Computed values

When cubic ReO3 (+1% uniaxial strain along [001]) is calculated with DFT (LDA), the ⟨vF⟩ is 9.039 10⁵ m/s, the total energy per atom referenced to zero strain is 2.520 meV per atom and the stress along the uniaxial loading direction (positive for tension) is 6.527 GPa.
We ran MACE-MPA-0 (machine-learned potential) on La3Ti2RuO9 [P4/mmm] and found that its lowest optical-branch frequency at the BZ center (negative for an imaginary mode) is -138.4 cm-1.
We ran DFT-r2SCAN on Nb2CN [Pm] and found that its shortest Nb nearest-neighbour distance is 2.110 Å and its maximum first-shell Nb–neighbour separation r_max is 2.361 Å.
We ran DFT-PBEsol on TiNbCSi [R3m] and found that its volume is 13.3 Å³/atom.
In the lab, PbHfO3 (orthorhombic perovskite, Pbam) shows a bulk modulus of 142 GPa. When cubic PbHfO3 [Pm-3m] is calculated with r2SCAN+SOC, the bulk elastic modulus is 185 GPa.
We ran DFT (LDA) on Pb2HfZrO6 [Fm-3m] (remark: doubtful: it includes the strain energy of another functional's geometry) and found that its heat of formation is -2.85 eV atom⁻¹.
Measurements on Ni (Fm-3m) find a saturation moment per atom of 0.6 μB (bulk). We ran DFT-PBEsol on hcp Ni [P63/mmc] and found that its total magnetic moment per atom is 0.64 Bohr magnetons per atom.
When FeNi2Ge [P4/mmm] (-2% biaxial strain in the (001) plane) is calculated with DFT-PBEsol (remark: not the ground state), the average DOS within approximately ±0.2 eV of the Fermi level is 0.717 states/eV per atom, the ⟨vF⟩ is 1.949 10⁵ m/s, the spin polarisation near the Fermi level is -67.89 %, the maximum site-projected spin moment is 1.946 Bohr magnetons, the total energy per atom referenced to zero strain is 9.173 meV per atom and the avg. in-plane stress (+ = tension) is -6.887 GPa.
We ran PBE0@PBE on Ca2MgF6 [Immm] and found that its computed band gap Eg is 9.80 eV.
We ran rigid-ion Morse (force field) on ZrTiO4 [I-4m2] (+2% biaxial strain in the (001) plane) and found that its total energy per atom referenced to zero strain is 12.58 meV per atom and its avg. in-plane stress (+ = tension) is 7.619 GPa.
We ran CHGNet 0.3.0 (machine-learned potential) on LaLuO3 [Pnma] and found that its volume is 14.7 Å³/atom.
We ran Stillinger-Weber (force field) on Cd4HgSe5 [Imm2] and found that its volume is 27.8 Å³/atom.